ReTiGe (P31m, No. 157) was studied in PBEsol, where its DOS within ~0.4 eV of EF equals 0.306 states/eV per atom.
Within PBE+D3(BJ), the (11-20) surface of CdZnS2 (R3m) (8.0 Å film) is found to have a calculated energy band gap of 1.97 eV.
Within PBEsol, the Ti₃ZrN₄ (010) surface (C2/m, No. 12) (6.1 Å film) is found to have a surface energy γ of 2.95 J m⁻².
The Ca_Y defect in YH₃O₃ (P6₃, No. 173) (1 in 4) was studied in PBEsol, where its calculated widest gap in the density of states around EF equals 4.140 eV and its calculated energy gap between occupied and unoccupied states equals 0.000 eV.
Within LDA, the (110) surface of ScAlN2 (P4/mmm) (6.4 Å film) is found to have a VBM depth below vacuum of 3.83 eV.
Within PBEsol, the Ca₃BN₃ (110) surface (P4/mmm, No. 123) (5.0 Å film) is found to have an electron affinity χ of 2.01 eV.
Within PBE, the Ge_Ga defect (site 1 of 4) in AlGaP₂ (P1, No. 1) (1 in 8) (remark: doubtful: it includes the strain energy of another functional's geometry) is found to have a substitution energy of 1.50 eV.
PdNi₃Pt₄Si₈ (Pm, No. 6) was studied in PET-OMat-S (machine-learned potential), where its mean atomic volume equals 14.1 A^3/atom.